| Compound | Symmetry | Case | Method | Remark | Result |
|---|---|---|---|---|---|
| InGaZnO4 | P2/m | N on O's site next to N on O's site, Ga and Zn ordered in rows, charge +1, Ci but nearly C2h symmetry, local vibrational mode: the 2nd highest of 3 found about its light atoms | r2SCAN | the defect has a further local mode, which wasn't calculated | mode kinetic energy fraction on the second of the defect's two N atoms 0.35; fractional contribution of one of the defect's two nitrogen atoms to the kinetic energy of the mode 0.34; fractional contribution of a nearby oxygen atom to the kinetic energy of the mode (greater of 2 such contributions) 0.10; modal KE fraction (nearby O, lower value of 2) 0.09; kinetic energy fraction of the mode localized on the larger contributor of the 2 Ga neighbors at 1.85 Å from the defect N 0.06; fraction of the mode's kinetic energy on a Ga atom 1.85 Å from the defect's N atom (smaller fraction of 2 such atoms) 0.05 |
| Al-doped Ge (Fd-3m, 3.4×10²⁰ cm⁻³, 0.781 at.% substitutional Al) | - | regularly spaced neutral dopants, constrained to the pristine r2SCAN cell, no SO coupling, CBM assigned to the L point | r2SCAN | not checked against measurements | distance of E_F below the VB edge (undoped host, equal number of holes, jellium countercharge) 0.214 eV |
| Ti/C co-substituted wurtzite Al0.67Sc0.33N (2.08% of cation sites Ti, 2.08% of anion sites C) | - | fully relaxed, one Al31Sc16TiCN47 SQS, lowest unconstrained polarization switching pathway found for 48 f.u. | HSE06 on r2SCAN+rVV10 geometries | not checked against measurements | polarization switching barrier 56.1 meV per formula unit |
| a-In-Ga-O (cation ratio In:Ga = 3:1) | - | O atom (bonded to 4 In; 3.68 Å from the defect) at an O vacancy (charge +2; the missing O was bonded to 3 In; nearest metals In at 2.2 Å, In at 2.3 Å, In at 2.3 Å, In at 3.6 Å and In at 3.6 Å) | HSE06 on r2SCAN geometries | such values missed their lab check; a learned potential made the glass; the sign means little, as η is near 1 | ¹⁷O C_Q -3.76 MHz |
| layered hexagonal AlN doped with 25 cat% In, held flat | - | 0 GPa, Al36In12N48 quasirandom supercell, single configuration | r2SCAN+rVV10 | - | Al effective coordination number 4.2; average length of bonds to Al 1.951 angstrom; In effective coordination number 4.7; average length of bonds to In 2.157 angstrom; N effective coordination number 4.1; average length of bonds to N 1.986 angstrom |
| gas-phase ion-pair dissociation e⁻ + SiCl2(NH2)2 → SiCl(NH2)2⁺ + Cl⁻ + e⁻ | - | - | CCSD(T)//ωB97X-D3(BJ) | not checked against measurements | E_th (thermochemical, 0 K) 7.59 eV |
| anatase TiO2 with 1 Y for Ti and 1 F for O in 8 formula units | - | lowest arrangement found, stress-free | PBEsol | the same calculation in r2SCAN+rVV10 missed its lab check; these methods wrongly put other TiO2 phases below rutile | relative phase energy E − E(rutile) -78.0 meV per formula unit |
| unsupported 8-cation-layer Hf0.5Zr0.5O2 (-111) slab cleaved from the monoclinic P21/c phase | - | alternating Hf and Zr planes, 4 H2O adsorbed per 44 Å² cell on each surface | one-shot HSE06 on r2SCAN+rVV10 orbitals and geometries | not checked against measurements; some molecules are loosely bound and turn easily; sensitive to the arrangement of H; the k-mesh can miss a band edge | ionisation energy I measured to the upper of the slab's two vacuum levels 6.32 eV; ionization potential (IP) at the face with the lower vacuum level 6.27 eV; electron affinity of the surface with the higher vacuum level 0.83 eV; electron affinity relative to the lower of the film's two vacuum levels 0.78 eV; calculated energy band gap (counting any surface states) 5.49 eV |
| In-Ga-Zn oxide (amorphous, 2:3:1 metal atomic ratio) | - | O atom (bonded to 2 In and 2 Ga; 3.25 Å from the defect) at an O vacancy (charge +2; the missing O was bonded to 1 In, 1 Ga and 1 Zn; nearest metals In at 2.8 Å, Zn at 2.9 Å, Ga at 3.1 Å, In at 3.3 Å and Ga at 3.5 Å) | HSE06 on r2SCAN geometries | such values missed their lab check; a learned potential made the glass; includes a lasting rearrangement of the glass | ¹⁷O C_Q -4.18 MHz |
| (11-20) 180° domain wall in wurtzite Zn0.833Mg0.167O | - | armchair inversion domain wall, one random 240-site supercell | HSE06 on r2SCAN+rVV10 geometries | not checked against measurements | E_DW 160 mJ/m²; average domain wall migration barrier per unit area for a one-step advance of a flat wall 125 mJ/m² |
| cubic diamond (carbon) | - | substitutional cerium | r2SCAN with HSE06 band edges | not converged with the cell's size; not checked against measurements | zero-phonon line for electron capture in charge state +1 3.73 eV; relaxation energy E_rel (electron capture, initial charge +1) 0.47 eV; avg. phonon energy (e⁻ capture at q = +1) 63 meV; Huang–Rhys factor (lower bound) for electron capture in the +1 charge state 7.4; classical barrier height E_b for radiationless electron capture at defect charge +1 5.70 eV; spectral width of the emission at T = 300 K (e⁻ capture, initial q = +1) 0.44 eV |
| fluorinated m-HfO2(-111) at a coverage of 18.3 F atoms nm⁻² | - | Si atom (bonded to 3 C and Cl) of intact adsorbed SiMe3Cl, coverage 0.76 × 10¹⁴ cm⁻² | PBEsol ΔSCF on r2SCAN+rVV10 geometries | not checked against measurements; the surface is metastable, as it has a lower form; a bond of the surface opens | ΔE_B(Si 2p3/2) relative to Si bound to one Cl and 3 C in gaseous (CH3)3SiCl 1.07 eV |
| unsupported (0001) nanosheet of 4 cation layers taken from the wurtzite polymorph of AlN (P6_3mc) | - | bare, faces named by its polarization as cut | HSE06 on r2SCAN+rVV10 geometries | not checked against measurements; the film left that phase as it relaxed, and what it became depends on the search | surface excess energy per unit area relative to the parent crystal, averaged over both sides 2.195 J/m^2; relative energy (bulk P63mc wurtzite taken as zero) 570.7 meV per cation; E_vac(P+ face) − E_vac(P− face) -0.02 eV |
| indium antimonide (InSb) | F-43m | Sb-site Te at the (111) ISF, net charge +1 e | r2SCAN (VASP) | not checked against measurements; uncertain by about 0.005 eV from the potential step across the fault | dopant segregation energy at the site closest to the fault plane, taken from the side of the polar fault with the lower dopant energy, negative values meaning segregation is favored -0.023 eV |
| 3C-silicon carbide | F-43m | beryllium replacing carbon, 1×10²⁰ cm⁻³ defects in the +4 charge state, Be displaced on relaxation into an interstitial–vacancy-like pair, without phonon–carrier scattering | PBEsol (partly with r2SCAN force constants) + T-matrix and Boltzmann transport | the same calculation in r2SCAN missed its lab check on dopants that give free carriers; the defect's scattering is probably a little low; from a small supercell, whose images affect the defect strongly | average phonon-defect scattering rate at 2 THz 0.38 ns⁻¹; average phonon-defect scattering rate at 3 THz 2.6 ns⁻¹; average phonon-defect scattering rate at 4 THz 14 ns⁻¹; average phonon-defect scattering rate at 6 THz 280 ns⁻¹; average phonon-defect scattering rate at 8 THz 140 ns⁻¹; average phonon-defect scattering rate at 12 THz 140 ns⁻¹ |
| Br-atom loss on electron ionization of gaseous AsOBr2 (products: AsOBr⁺ + Br + 2 e⁻) | - | - | B2GP-PLYP-D3(BJ)//ωB97X-D3(BJ) | not checked against measurements | E_th (thermochemical, 0 K) 11.28 eV |
| gas-phase dissociative electron attachment e⁻ + AlMe(NH3) → Al(NH3)⁻ (as loosely held pieces) + CH3 | - | - | PBE0-D3(BJ)//ωB97X-D3(BJ) | not checked against measurements | E_th (thermochemical, 0 K) 2.66 eV |
| ligand-exchange pathway from WF6 + AlI3 to WF5I + AlFI2 in the gas phase | - | - | transition-state theory with Eckart tunneling on ωB97M-V//ωB97X-D3(BJ) (ωB97X-V for some structures) | not checked against measurements; part of the path wasn't followed, so the barrier may be higher | log10 per-collision reaction probability (HPL, 100 °C) -8.8; log10 per-collision reaction probability (HPL, 200 °C) -7.9; log10 per-collision reaction probability (HPL, 300 °C) -7.4; log10 per-collision reaction probability (HPL, 400 °C) -7.0 |
| In-Ga-Zn oxide (amorphous, 2:1:3 metal atomic ratio) | - | O atom (bonded to 2 In and 1 Ga; 3.92 Å from the defect) at interstitial H (charge -1; as a hydroxyl; nearest metals Zn at 2.4 Å, Ga at 2.5 Å, In at 2.7 Å, In at 2.7 Å and In at 2.7 Å) | r2SCAN | not checked against measurements; a learned potential made the glass; metals trap two of the electrons, and in HSE06 such forms are almost never as stable as charge +1; includes a lasting rearrangement of the glass; without the cell's charged background, about 0.2 eV higher per unit of positive charge; with the core hole its sign may differ | initial-state O 1s binding energy relative to the average for oxygen in the defect-free film -0.48 eV; O 1s binding energy shift without final-state effects, relative to the same atom in the absence of the defect -0.11 eV |
| In-Ga-Zn oxide (amorphous, 3:1:2 metal atomic ratio) | - | O atom (neighbours Ga at 1.90 Å (which has 4 O), Zn at 1.98 Å (4 O), In at 2.13 Å (5 O); 1.72 Å from the defect) at an O vacancy (charge +2; the missing O was bonded to 3 In and 1 Ga; nearest metals Ga at 2.2 Å, In at 2.3 Å, In at 2.4 Å, In at 2.5 Å and Zn at 3.2 Å) | r2SCAN | such values missed their lab check; a learned potential made the glass | ¹⁷O C_Q 2.33 MHz; EFG asymmetry parameter η 0.61 |
| amorphous SiO2 structure of typical density obtained via bond-switching moves | - | one H2O molecule, at the minimum-energy site of one simulation cell, centre 2.11 Å from the closest atom of the guest-free glass, closest contact H···O = 1.83 Å | PBE0-D3(BJ) on r2SCAN+rVV10 geometries | not checked against measurements; the glass is a bond-switching model | E_sol (vs. free gas, < 0 if bound) -0.55 eV |
| clean InN(0001) with N adatoms | - | reaction 2 N (adatoms) → N2(g) (desorption of a group V dimer) at two adatoms in neighbouring hollows (bare N and bare N), not counting the cost of moving one adatom there from the 2×2 pattern, 1.30 nm² cell | rev-vdW-DF2//r2SCAN+rVV10 | not checked against measurements | overall reaction energy, products separated -2.87 eV; ΔE_r to the adsorbed product state, prior to desorption -3.01 eV; energy cost of desorbing the gaseous product from the surface 0.15 eV |
| bare W(100) surface | - | one impact of a neutral 15 eV He atom, normal incidence, impact parameters 1.36 Å to top-layer W and 1.23 Å to W at depth 1.5 Å, slab at 0 K, depth measured from the topmost host atom, positive inward | r2SCAN molecular dynamics | one trajectory, not a mean | potential energy change ΔV at 0.5 fs along the trajectory 0.03 eV; potential energy change ΔV at 2.9 fs along the trajectory 0.13 eV; potential energy change ΔV at 5.3 fs along the trajectory 0.37 eV; potential energy change ΔV at 7.8 fs along the trajectory 1.10 eV; potential energy change ΔV at 10.4 fs along the trajectory 3.48 eV; potential energy change ΔV at 13.3 fs along the trajectory 4.77 eV |
| (CH3)3CN* on Mo(110) | - | in-plane cell area 1.75 nm² | rev-vdW-DF2 | not checked against measurements; the surface itself rearranges; a forced packing, past saturation | average formation energy per adsorbate at a coverage of 4.6 nm⁻², relative to gas-phase CH4, NH3 and H2 1.90 eV; average formation energy per adsorbate at a coverage of 5.1 nm⁻², relative to gas-phase CH4, NH3 and H2 2.49 eV |
| wurtzite AlN alloyed with Be and Sn at 16.7% and 16.7% of the cation sites, respectively | - | cell and ions relaxed to zero stress, one Al32Be8Sn8N48 SQS cell, single ferroelectric domain | r2SCAN+rVV10 | not checked against measurements | e33 1.42 C m⁻²; e31 -0.56 C m⁻²; e15 -0.28 C m⁻²; piezoelectric stress constant e31,f of a clamped thin film -0.99 C m⁻² |
| perovskite-phase SrTiO3 with Ba occupying 4 of the Sr sites in 8 formula units | - | one quasi-random cell, (001) film at 0% biaxial strain, space group Cc, pseudocubic axes a ≤ b | r2SCAN+rVV10 | this method missed its lab check; for one orientation of the dopants; the cell is polar, so this may be a frozen ferroelectric's response; r2SCAN+rVV10 missed a lab check of how strain shifts anatase's soft mode; omits the quantum motion that keeps real SrTiO3 non-polar | frequency of the soft mode polarized along a 140 cm^-1; b-axis soft-mode frequency 140 cm^-1; wavenumber of the soft transverse optical phonon polarised along c 102 cm^-1; soft-mode dielectric strength normalised to the sum over all polar phonons (E ∥ a) 0.35; b-axis soft-mode contribution normalized to the b-axis ionic dielectric constant 0.35; fraction of the c-axis ionic permittivity due to the soft mode 0.14 |
| gas-phase reaction BMe2(SiH3) → BMe(SiH3) + Me | - | - | a collision-limit estimate on ωB97M(2)//PBE0-D3(BJ) | not checked against measurements | log10 of an upper bound on the high-pressure rate constant in s⁻¹ at 200 °C -28.7; log10 of an upper bound on the high-pressure rate constant in s⁻¹ at 300 °C -20.5; log10 of an upper bound on the high-pressure rate constant in s⁻¹ at 400 °C -14.8 |
| gaseous MoH3 | - | name: molybdenum trihydride | ωB97X-D3(BJ) | - | zero-point energy E_ZP 0.456 eV |
| pristine Cu(111) compared to a-HfO2 with a surface OH density of 6.7 per nm² | - | initial uptake of (cyclopentadienyl)tris(dimethylamido)hafnium after the inhibitor methanesulfonic acid (100 Pa; a full layer wherever it stays), at 10 Pa precursor | transition-state theory on optB88-vdW//r2SCAN+rVV10 (no better than guessing on published processes) | r2SCAN+rVV10 missed its lab check on sticking probabilities; first steps on ideal surfaces, not a film's selectivity; one patch of a glass that a learned potential made; this approach missed its lab check on selectivity; uptake on Cu(111) is rough; uptake on HfO2 is rough | log10 of the uptake rate ratio of Cu(111) to HfO2 at 150 °C 6.3; log10 of the uptake rate ratio of Cu(111) to HfO2 at 250 °C 6.0 |
| S at the coincidence-lattice interface between Rh(111) and Si-terminated 3C-SiC(111) | - | solute replacing the most open Rh atom, one per 0.75 nm², 4:3 surface-cell coincidence, 30° rotation, strain on SiC 0.7% and 0.7% | r2SCAN | not checked against measurements; an idealized interface, with no sites tried inside the SiC | E_seg vs. substitutional solute in bulk Rh (E_seg < 0: segregation favored) -0.53 eV |
| Sc3NiC4 | Immm | r2SCAN structure, axes a < b < c | LAK | - | (ρ₀λ)_a, constant mean free path 19.3 ×10⁻¹⁶ Ω m²; product of bulk resistivity and electron mean free path for current along b, with constant mean free path 30.0 ×10⁻¹⁶ Ω m²; ρ₀λ product along c (constant mean free path approximation) 88.5 ×10⁻¹⁶ Ω m²; resistivity times electron mean free path (same λ for all states, from the directional mean of the conductivity) 31.1 ×10⁻¹⁶ Ω m² |
| β-Si3N4(0001) with surface densities of 6.0 OH/nm² and 6.0 NH/nm² | - | etch step (*N)2(*NH)SiF + HF(g) + H2O(g) → (*N)(*NH)SiF2 + *NH + H2O(g) (HF breaking the Si-N back bond (to *N), with H2O as the proton's relay), surface area of 1.50 nm² per cell | transition-state theory on RPBE//r2SCAN+rVV10 | r2SCAN+rVV10 missed its lab check on barriers; the surface is metastable, as it has a lower form | log10 of the first-order rate constant in s⁻¹ for reaction of the adsorbed reactant at 25 °C -14.3; log10 of the first-order rate constant in s⁻¹ for reaction of the adsorbed reactant at 250 °C -3.4; log10 of the first-order rate constant in s⁻¹ for reaction of the adsorbed reactant at 600 °C 2.4 |